r2SCAN+rVV10 run on MoCl5 on rutile SnO2(110) with a fluorinated surface of 4.7 terminal and 4.7 bridging F per nm², adsorbed as the whole molecule, 0.78 per square nanometre (remark: the gap nearly closes, so it's sensitive to the cell and method) finished: shortest bond from adsorbate Mo to surface F = 2.19 Å, largest change in Mo-Cl bond length on adsorption = 0.045 Å